Task: estimate the r2SCAN+rVV10 result for BaSrIrGe (space group R3m).
Answer: K_0 27 GPa

Q: What does r²SCAN give for Ca5N2S2 (space group C2/m)?
A: The K_0 is 65 GPa.

Task: estimate the r2SCAN+rVV10 result for La₄PS₂Te (space group P2/m).
Answer: K_0 76 GPa

Task: estimate the r2SCAN+U+rVV10 result for CrF₅ (chromium pentafluoride) (space group Pbcm).
Answer: K_0 18 GPa

Q: What does r²SCAN give for Sr2La2MgRu3O12 (space group P1)?
A: The K_0 is 170 GPa.

Q: What does r²SCAN give for Mg3Cu4Ge2 (space group P-62m)?
A: The K_0 is 91 GPa.

Task: estimate the r²SCAN result for Ag₈In₃ (space group C2/m).
Answer: K_0 90 GPa

Q: What does r²SCAN give for B₆Ba₂O₁₂Pb (space group R3̄c)?
A: The K_0 is 51 GPa.